We ran DFT-r2SCAN on orthorhombic CoSe2 and found that its net magnetization is 0.3 Bohr magnetons per atom.